DFT results

Ba2GaSbS5 (Pnma) / r2SCAN with spin–orbit coupling / spin-orbit-induced spin splitting in the valence band: 0.00 meV / k-linear spin-splitting coefficient of the valence band: 0.00 eV Å / SOC-induced conduction-band spin splitting: 0.00 meV / linear spin-splitting coefficient of the conduction band: 0.00 eV Å
RbBaAlTe₃ (Cmcm) / r2SCAN+rVV10 / Rb 4p orbital occupancy per atom: 6.0 / Rb 4p-band center vs. VBM (occupied states): -11.03 eV / Ba 5p orbital occupancy per atom: 6.0 / Ba 5p-band center vs. VBM (occupied states): -12.93 eV / Al 3p orbital occupancy per atom: 1.9 / Te 5s orbital occupancy per atom: 1.8
In₂NpCl₃F₃ (Amm2) / HSE06 / calculated E_gap: 1.12 eV
SrRhAgGe (P4/nmm) / r2SCAN / Sr 4d partial density of states at the Fermi level per eV per Sr atom: 0.56 / Rh 4d partial density of states at the Fermi level per eV per Rh atom: 0.31 / Ag 4d partial density of states at the Fermi level per eV per Ag atom: 0.031 / Ge 4s partial density of states at the Fermi level per eV per Ge atom: 0.040 / Ge 4p partial density of states at the Fermi level per eV per Ge atom: 0.32
LaAuCd (P-62m) / r2SCAN / R at λ = 450 nm: 51 % / R at λ = 550 nm: 59 % / R at λ = 633 nm: 64 % / R at λ = 650 nm: 63 %
Y₂Au₂GeSi (P-6m2) / r2SCAN / Y 4d partial density of states at the Fermi level per eV per Y atom: 0.74 / Au 5d partial density of states at the Fermi level per eV per Au atom: 0.045 / Ge 4s partial density of states at the Fermi level per eV per Ge atom: 0.007 / Ge 4p partial density of states at the Fermi level per eV per Ge atom: 0.15 / Si 3p partial density of states at the Fermi level per eV per Si atom: 0.13
Sr3Sc2(SeO3)6 (R-3c) / r2SCAN / Sc 3d orbital occupancy per atom: 1.1 / Sc 3d-band center vs. VBM (occupied states): -3.22 eV / Se 4p orbital occupancy per atom: 2.1 / Se 4p-band center vs. VBM (occupied states): -4.71 eV / O 2p orbital occupancy per atom: 4.9 / O 2p-band center vs. VBM (occupied states): -2.48 eV
Ti₆IrAu (Pm-3) / r2SCAN / d(log moment)/d(log volume): 1.68 / bulk modulus B: 160 GPa
Sc₄Ir₂Ga (R-3m) / r2SCAN / Sc 3d orbital occupancy per atom: 1.8 / occupied Sc 3d band centre relative to E_F: -2.19 eV / Ir 5d orbital occupancy per atom: 8.1 / occupied Ir 5d band centre relative to E_F: -2.89 eV / Ga 4s orbital occupancy per atom: 1.3 / occupied Ga 4s band centre relative to E_F: -6.73 eV
MnP2 (Pnnm) / r2SCAN / V_zz at the Mn nucleus: 8.75 ×10²¹ V/m² / asymmetry parameter η of the Mn EFG tensor: 0.78 / magnitude of e²qQ/h at the Mn site: 69.8 MHz / highest Mn NQR frequency: 19.2 MHz / V_zz at the P nucleus: -7.79 ×10²¹ V/m² / asymmetry parameter η of the P EFG tensor: 0.41
HfCo₂Ga₃ (P6/mmm) / r2SCAN / Im ε_inter at ħω = 3 eV: 13 / Im ε_inter at ħω = 5 eV: 13
KCu(HSeO₃)₂Cl (P2/c) / r2SCAN+U / Se 4p orbital occupancy per atom: 2.1 / Se 4p-band center vs. VBM (occupied states): -5.08 eV / Cl 3p orbital occupancy per atom: 5.7 / Cl 3p-band center vs. VBM (occupied states): -0.79 eV / O 2p orbital occupancy per atom: 4.9 / O 2p-band center vs. VBM (occupied states): -3.31 eV
ScCrAsO₆ (P4₂nm) / HSE06 / calculated E_gap: 1.64 eV
CoSc₂IO₈ (Cmmm) / r2SCAN / magnitude of e²qQ/h at the Sc site: 13.8 MHz / highest Sc NQR frequency: 2.80 MHz / V_zz at the I nucleus: 2.02 ×10²¹ V/m² / asymmetry parameter η of the I EFG tensor: 0.60 / magnitude of e²qQ/h at the I site: 33.7 MHz / highest I NQR frequency: 9.52 MHz
CaPb2SnBr8 (P2/m) / HSE06 / calculated E_gap: 3.11 eV
Hf₃Zr₃CrBi₂ (P-62m) / r2SCAN / magnitude of e²qQ/h at the Zr site: 31.9 MHz / highest Zr NQR frequency: 8.93 MHz / V_zz at the Cr nucleus: 3.65 ×10²¹ V/m² / asymmetry parameter η of the Cr EFG tensor: 0.00 / magnitude of e²qQ/h at the Cr site: 13.2 MHz / highest Cr NQR frequency: 6.61 MHz
La₂ScZn (Imm2) / r2SCAN / La 5d partial density of states at the Fermi level per eV per La atom: 1.06 / La 4f partial density of states at the Fermi level per eV per La atom: 0.14 / Sc 3d partial density of states at the Fermi level per eV per Sc atom: 1.10 / Zn 3d partial density of states at the Fermi level per eV per Zn atom: 0.016
CsBi₃Se₅ (Pnma) / r2SCAN+rVV10 / hole eff. mass (b direction): 1.4 mₑ / effective hole mass along the crystallographic c axis: 1.9 mₑ / hole effective mass along [100]: 5.2 mₑ
Mg₂RhPt₉ (P4/mmm) / r2SCAN / plasma frequency: 3.70 eV / rms electron group velocity at E_F: 2.99 ×10⁵ m/s / ρ_0 × λ: 11.9 ×10⁻¹⁶ Ω m² / ω_p,min: 2.52 eV / largest intraband plasma frequency: 4.17 eV / ρ_0λ along the best axis: 9.64 ×10⁻¹⁶ Ω m²
K₃SrCd₂Cl₉ (P-3m1) / r2SCAN+rVV10 / energy above the convex hull: 89 meV atom⁻¹ / cohesive energy of the solid: 3.30 eV atom⁻¹ / density ρ: 2.76 g/cm3
Co₃Mn₃Nb₂O₁₆ (P1) / r2SCAN+U / C45: -0.5 GPa / C46: -0.3 GPa / C56: -1.0 GPa
CsWSbO₆ (Ima2) / r2SCAN / bulk modulus B: 120 GPa
CoNi₂Rh (Pmm2) / r2SCAN / mean atomic volume: 11.6 Å3/atom
Ca₂TaVO₆ (P2₁/c) / r2SCAN+U shifted to the HSE06 gap / calculated energy difference ΔE (absorption onset minus band gap): 0.26 eV / direct absorption edge (α = 10 μm⁻¹): 2.96 eV / direct absorption coefficient at 589 nm: 0.00 per μm / ideal solar cell efficiency η (thickness L = 0.5 μm, direct absorption): 4.4 %